DFT results

Task: estimate the r2SCAN meta-GGA result for an In atom (bonded to 5 O; to 6 O without the defect; 3.15 Å from the defect) at an O vacancy (charge +2; the missing O was bonded to 4 In; nearest metals In at 2.1 Å, In at 2.4 Å, In at 2.6 Å, In at 3.1 Å and In at 3.1 Å) in amorphous oxide of In and Zn in the atomic ratio 5:1 (remark: not checked against measurements; a learned potential made the glass; without the cell's charged background, about 0.2 eV higher per unit of positive charge; with the core hole its sign may differ).
Answer: initial-state In 1s binding energy relative to the average for indium in the defect-free film 0.04 eV and initial-state ΔBE(In 1s) vs. the same atom without the defect -0.01 eV

Q: What does DD-PBE0 give for an O vacancy with one H inside, in amorphous InYO (cation ratio In:Y = 5:1) (n-type limit (E_F at the CBM), references ½O2 and ½H2) (remark: a learned potential made the glass; not checked against measurements; some of its traps are shallow in r2SCAN, and may ionise in a larger cell)?
A: The std. dev. of formation energy over sites, q = -1 is 0.37 eV.

Task: estimate the HSE06 on r2SCAN geometries result for the P-4m2 phase of Si3Ge with thallium substituted for 6.25% of its germanium atoms (7.5×10²⁰ dopants per cm³) (ordered alloy, neutral dopants in a periodic supercell, undoped r2SCAN lattice parameters, without SOC) (remark: this method missed its lab check).
Answer: calculated ΔE_g (undoped host, same hole density, jellium background) -0.022 eV, hole optical effective mass (undoped host, same hole concentration, jellium background) 0.343 m₀ and unscreened free-carrier plasma energy of the dopant-free host under p-type jellium doping to the same carrier concentration 1.74 eV

Task: estimate the LAK with a full core hole on r2SCAN geometries result for an O atom (neighbours Ga at 1.87 Å (which has 5 O), Ga at 1.97 Å (4 O), In at 2.03 Å (6 O); 3.56 Å from the defect) at an O vacancy (charge 0; the missing O was bonded to 4 Ga; nearest metals Ga at 1.9 Å, Ga at 1.9 Å, Ga at 2.4 Å, Ga at 2.8 Å and Ga at 3.1 Å) in amorphous oxide of In and Ga in the atomic ratio 1:5 (remark: such values missed their lab check; a learned potential made the glass; includes a lasting rearrangement of the glass).
Answer: O K-edge absorption onset shift relative to the same atom without the defect -0.94 eV and centre-of-gravity shift of the O K-edge absorption spectrum with respect to the same atom in the defect-free cell 0.21 eV

Task: estimate the r2SCAN meta-GGA result for N diffusion in bulk fcc Cu (remark: this method missed its lab check).
Answer: energy penalty for substitutional occupancy by N relative to its most stable state there 0.80 eV and energy penalty for interstitial occupancy by N relative to its most stable state there 0.00 eV

Q: What does r2SCAN+rVV10 give for N2H4/r-SnO2(110) (clean) (intact molecule, surface coverage 0.78 nm^-2)?
A: The surface deformation energy is 0.73 eV, the adsorbate preparation energy is 0.47 eV, the interaction energy between the deformed adsorbate and the deformed surface is -3.74 eV, the adsorption energy contribution from nonlocal vdW correlation is -0.31 eV, the ΔZPE of adsorption is 0.10 eV and the highest harmonic vibrational frequency of the adsorbate is 3515 cm-1.

Q: What does ωB97M-V/C-PCM//B3LYP-D4 give for the aqueous reaction H2O2 + Ge(OH)3(NHGeF3) → GeF3(OOH) + Ge(OH)3(NH2) (undissociated molecules at 1 mol/L in pure water, no explicit solvent) (remark: checked against only a few measurements)?
A: The ΔG of reaction (25 °C) is 28.1 kJ mol⁻¹.

Task: estimate the r2SCAN on r2SCAN+rVV10 geometries result for intact adsorbed AlMe2Cl on bare anatase TiO2(101) (coverage 0.86 per nm²).
Answer: vacuum-level shift upon adsorption (vs. the adsorbate-free surface) 0.29 eV

Task: estimate the r2SCAN on HSE06 geometries result for the (Mn_Ga–V_Ga) defect complex in GaN (charge 0, spin 5/2, about Cs symmetry, nucleus: Mn with 4 N at 1.72 to 1.98 Å, part of the defect and with the most spin) (remark: not checked against measurements; may be spin-contaminated).
Answer: ⁵⁵Mn NQCC (eQV_zz/h) 63.1 MHz

Q: What does r2SCAN-D4/SMD//B3LYP-D4 give for the aqueous cleavage of the Si-F bond of Si(OH)3-F by OH⁻ (2 further explicit waters, etchant at 1 mol/L, associative path) (remark: this method missed its lab check)?
A: The free energy of the pre-reaction complex with respect to the isolated reactants at 25 °C is -36.8 kJ mol⁻¹, the ΔG‡(TS1) vs. separated reactants (Si–O formation + H transfer, 25 °C) is 8.5 kJ mol⁻¹, the G(adduct intermediate) − G(separated reactants) at 25 °C is -30.9 kJ mol⁻¹, the Gibbs free energy of TS2 (Si–F bond cleavage) relative to the separated reactants at 25 °C is -25.6 kJ mol⁻¹ and the ΔG of the product complex vs. separated reactants (25 °C) is -53.1 kJ mol⁻¹.

Task: estimate the r2SCAN+rVV10 result for the reaction Si-CH3 + CH3OH → Si-OCH3 + CH4 of one molecule with one Si-CH3 bond in a-SiC:H with 42 at.% H (modeled as Si40C44H60) (one 1.85 Å bond, chosen for its low-lying saddle point, between the attacked Si (bonded to 4 C) and the leaving C (bonded to 3 H and 1 Si, at 105°, 111° and 116° to the bond)) (remark: barely checked against measurements; the glass is a bond-switching model; probably about 0.2 eV too low, to judge by coupled cluster on molecules).
Answer: ΔE‡ (relative to the separated gas molecule and glass) 1.60 eV and E_a (from the molecule's lowest state next to the bond) 1.50 eV

Task: estimate the r2SCAN meta-GGA result for an O atom (bonded to 4 Zn; 2.56 Å from the defect) at an O vacancy holding two H (charge +2; as one H on metal and a hydroxyl; the missing O was bonded to 2 In and 2 Zn; nearest metals Zn at 2.2 Å, In at 2.2 Å, Zn at 2.3 Å, In at 2.6 Å and In at 2.9 Å) in amorphous In-Zn oxide (In:Zn = 2:1) (remark: not checked against measurements; a learned potential made the glass; includes a lasting rearrangement of the glass; without the cell's charged background, about 0.2 eV higher per unit of positive charge; with the core hole its sign may differ).
Answer: initial-state O 1s binding energy relative to the average for oxygen in the defect-free film 0.43 eV and initial-state ΔBE(O 1s) vs. the same atom without the defect 0.48 eV

Task: estimate the ωB97X-D3(BJ) result for the reactant complex of the gas-phase oxidative addition Cu(hfac) + HCl → CuH(hfac)Cl (singlet; hfac: hexafluoroacetylacetonate).
Answer: Cl-H internuclear distance for the bond broken in going from reactants to products 1.29 angstrom, Mayer bond index of the Cl-H bond that the reaction cleaves 0.94, r_Cu–Cl (bond formed during the reaction) 2.27 angstrom, Cu-Cl Mayer bond order (bond formed by the reaction) 0.46, r_Cu–H (bond formed during the reaction) 2.61 angstrom and Cu-H Mayer bond order (bond formed by the reaction) 0.00

Task: estimate the PBE0-D3(BJ)//ωB97X-D3(BJ) result for the gas-phase protolysis RhCl3 + (CH3)3CNH2 → Rh((CH3)3CNH)Cl2 + HCl (remark: the same calculation in ωB97M-V missed its lab check on activation energies; a ground state's spin is unsure).
Answer: activation enthalpy at 298 K relative to the separated reactants on the singlet surface -33.0 kJ mol⁻¹

Q: What does r2SCAN meta-GGA give for an O atom (bonded to 4 Zn; 3.64 Å from the defect) at interstitial H (charge +1; as a hydroxyl; nearest metals Zn at 2.3 Å, Zn at 2.5 Å, Zn at 2.5 Å, Zn at 2.6 Å and Zn at 2.7 Å) in amorphous oxide of Ga and Zn in the atomic ratio 1:5 (remark: not checked against measurements; a learned potential made the glass; without the cell's charged background, about 0.2 eV higher per unit of positive charge; with the core hole its sign may differ)?
A: The initial-state O 1s binding energy relative to the average for oxygen in the defect-free film is 0.05 eV and the initial-state ΔBE(O 1s) vs. the same atom without the defect is 0.12 eV.

Q: What does HSE06 hybrid DFT give for a Ga vacancy near the Si3N4 interface on both polar faces of Al0.25Ga0.75N (IF 1, metal-face (0001) Al0.25Ga0.75N against Si3N4, depth 0.7 Å in Al0.25Ga0.75N, NN: 4 N) (remark: one site in one model)?
A: The net spin magnetic moment in charge state +3 is 0.00 μ_B and the R_min(N-N) across the vacancy (charge +3) is 1.28 angstrom.